First-principles data

Compound & Case & Theory & Remark & NQCC C_Q for ¹⁷O [MHz] \\
\hline
In-Ga-Zn oxide (amorphous, 2:1:3 metal atomic ratio) & O atom (bonded to 2 In and 1 Zn; to 3 In and 1 Zn without the defect; 2.72 Å from the defect) at an O vacancy (charge 0; the missing O was bonded to 1 In and 2 Zn; nearest metals In at 1.2 Å, Zn at 2.3 Å, Zn at 2.4 Å, In at 3.0 Å and Zn at 3.1 Å) & LAK on r2SCAN geometries & such values missed their lab check; a learned potential made the glass; includes a lasting rearrangement of the glass & 5.67 \\